r2SCAN meta-GGA predicts that Pt solute at the Σ5(310)[001] STGB in fcc Cu (one solute atom per 0.81 nm²) (remark: this method missed its lab check) has a segregation energy from a substitutional site in bulk Cu (negative if bound) (most stable site) of -0.37 eV.